{"formula": "ZnCoCm2O6", "sg": "R-3, rhombohedral", "xc": "r2SCAN+U", "mass density [g/cc]": 10.56, "total magnetic moment [μB per formula unit]": 0.00, "formation energy E_f calculated with spin–orbit coupling (SOC) [eV/atom]": -2.433}
{"formula": "HfSnO4", "sg": "I41/a", "xc": "r2SCAN meta-GGA", "remark": "elastically unstable", "mass density [g/cc]": 8.83}
{"formula": "GaCoTeO6", "sg": "C2/c, monoclinic", "xc": "r2SCAN+U", "mass density [g/cc]": 6.22}
{"formula": "tetragonal triuranium silicide", "experiment": "density = 15.6 g/cm³", "xc": "r2SCAN meta-GGA", "mass density [g/cc]": 16.2}